fcc Co(111) surface, slab thickness = 10.0 Å
functional: MEAM (force field)
surface energy: 1.92 J/m²
expt.: Co (Fm-3m): mean surface energy = 1.95 J/m² (solid at melting point)

BaCaAs2(11-20) surface [P-6m2], slab thickness = 7.1 Å
functional: HISS+SOC
remark: doubtful: it includes the strain energy of another functional's geometry
surface energy: 0.84 J/m²

BaRhO6I(11-20) surface [P312], slab thickness = 7.9 Å
functional: SevenNet-l3i5 (machine-learned potential)
surface energy: 0.61 J/m²

NbAs2(100) surface [C2/m], slab thickness = 16.3 Å
functional: PBEsol
surface energy: 1.68 J/m²

Fe2CoNi3 [Cmmm], (010) surface, 5.2 Å film
functional: EAM (force field)
surface energy: 1.78 J/m²

La4Pd2Sn5(110) surface [C2/m], slab thickness = 4.3 Å
functional: SOGGA
remark: doubtful: it includes the strain energy of another functional's geometry
surface energy: 1.20 J/m²

Ag2Zn8Ga(100) surface [C2/m], slab thickness = 20.1 Å
functional: PBEsol
surface energy: 1.19 J/m²

InAl3N2P2 [P3m1], (11-20) surface, 7.0 Å film
functional: PET-MAD-S 1.6 (machine-learned potential)
surface energy: 0.25 J/m²

Cu2HfSSe2(001) surface [C2/m], slab thickness = 19.9 Å
functional: BEEF-vdW
remark: doubtful: it includes the strain energy of another functional's geometry
surface energy: 0.40 J/m²

Mg4Ir2GeSi(11-20) surface [P-6m2], slab thickness = 8.4 Å
functional: r2SCAN+SOC
remark: doubtful: it includes the strain energy of another functional's geometry
surface energy: 1.36 J/m²

V2S3(11-20) surface [R-3c], slab thickness = 8.4 Å
functional: r2SCAN
remark: doubtful: the cells may be in different spin or electronic states, so their differences needn't come from the stated change
surface energy: 0.27 J/m²

HfZrPd4In2(11-20) surface [P-6m2], slab thickness = 6.7 Å
functional: r2SCAN
surface energy: 1.53 J/m²

RuCo2Ag [P3m1], (11-20) surface, 7.9 Å film
functional: LDA
remark: doubtful: it includes the strain energy of another functional's geometry
surface energy: 2.60 J/m²

V(001) surface [Fd-3m], slab thickness = 4.6 Å
functional: PET-OMat-S (machine-learned potential)
surface energy: 2.64 J/m²
expt.: V (bcc, Im-3m): mean surface energy = 2.5 J/m²

BaSrPdAg(110) surface [F-43m], slab thickness = 16.2 Å
functional: PET-OMAD-S (machine-learned potential)
surface energy: 0.40 J/m²

tetragonal zircon BiVO4(100) surface [I41/amd], slab thickness = 3.7 Å
functional: rev-vdW-DF2
remark: doubtful: it includes the strain energy of another functional's geometry
surface energy: 0.52 J/m²

Fe2Zr3Si4(010) surface [C2/m], slab thickness = 5.8 Å
functional: LDA
remark: doubtful: it includes the strain energy of another functional's geometry
surface energy: 2.66 J/m²

Sr2OTe(110) surface [Cmcm], slab thickness = 4.1 Å
functional: MS-B86bl
remark: doubtful: it includes the strain energy of another functional's geometry
surface energy: 0.43 J/m²

YZrN2(10-10) surface [R-3m], slab thickness = 9.5 Å
functional: HSE06
remark: doubtful: it includes the strain energy of another functional's geometry
surface energy: 2.59 J/m²

Fe5As(010) surface [Cmmm], slab thickness = 17.8 Å
functional: PET-OMat-S (machine-learned potential)
surface energy: 2.73 J/m²

MgY2Te4 [C2/m], (010) surface, 8.5 Å film
functional: r2SCAN
surface energy: 0.48 J/m²

In4AlN2As3(11-20) surface [R3m], slab thickness = 7.8 Å
functional: r2SCAN
surface energy: 0.44 J/m²

CaNi2P4(100) surface [Fddd], slab thickness = 3.8 Å
functional: LDA
remark: doubtful: it includes the strain energy of another functional's geometry
surface energy: 1.06 J/m²

Nb4VIr5 [P4/mmm], (110) surface, 6.0 Å film
functional: PBEsol
surface energy: 3.08 J/m²

Ti5Mn4Co(110) surface [P4/mmm], slab thickness = 4.2 Å
functional: SevenNet-l3i5 (machine-learned potential)
surface energy: 2.07 J/m²

CrPdP(10-10) surface [P-62m], slab thickness = 5.5 Å
functional: HSE06
remark: doubtful: it includes the strain energy of another functional's geometry
surface energy: 1.30 J/m²

CoGa3(100) surface [P42/mnm], slab thickness = 9.3 Å
functional: PBEsol
surface energy: 1.75 J/m²

TaPd(100) surface [P4/nmm], slab thickness = 6.6 Å
functional: r2SCAN+SOC
surface energy: 2.72 J/m²

AgCuZn2(100) surface [I-4m2], slab thickness = 3.7 Å
functional: HSE06
remark: doubtful: it includes the strain energy of another functional's geometry
surface energy: 1.06 J/m²

α-cristobalite BeF2 [P41212], (001) surface, 6.6 Å film
functional: PBEsol
surface energy: 0.74 J/m²

ZrCu3(10-10) surface [P63/mmc], slab thickness = 9.7 Å
functional: r2SCAN+SOC
remark: doubtful: it includes the strain energy of another functional's geometry
surface energy: 1.53 J/m²

TiV2Mo(110) surface [Fm-3m], slab thickness = 6.5 Å
functional: r2SCAN+SOC
remark: doubtful: it includes the strain energy of another functional's geometry
surface energy: 2.46 J/m²